1. fluorinated α-phase Al2O3(0001) with 15.3 F per square nanometre, ligand transfer F* + SiCl2(CH3)2 → Cl* + SiFCl(CH3)2, which hands Cl to a top Al atom (originally bonded to 3 O and 3 F), 1.37 nm² cell: r2SCAN+rVV10 (remark: a surface atom is also pulled from its site; the product has a lower form) new chlorine–aluminum bond length in the product 2.06 Å
2. a-InGaZnO4 (6.9 OH/nm²), F atom (bonded to B; one of 2 alike) of intact adsorbed BF3, coverage 0.86 per nm²: r2SCAN ΔSCF on r2SCAN+rVV10 geometries (remark: its lab check passed, but had no case like this; one small patch, and a learned potential made the glass; the surface is metastable, as it has a lower form; partly dissociated, with a bond stretched by over 18%; a bond of the surface opens) F 1s BE (vs. E_vac of the adsorbate-free surface, one-point calibration to experiment) 690.80 eV
3. p(2×2) asymmetric-dimer reconstruction of clean Si(100), surface Si atom (bonded to 3 Si, and to O of the adsorbate; 0.4 Å below the adsorbate-free surface's top heavy atom) beside intact adsorbed Si(OEt)4, coverage 0.85 per nm²: r2SCAN on r2SCAN+rVV10 geometries (remark: at best metastable, as a reacted form is lower) ground-state Bader charge of Si 0.29 e, q_Bader(Si) with the core hole (hole charge included) -0.48 e
4. dissociation of adsorbed CH2C(O)CHCO into adsorbed CHC(O)CHCO and H on Ru(10-11): optB88-vdW//rev-vdW-DF2 (remark: not checked against measurements) reaction energy at infinite separation of the adsorbed species 0.25 eV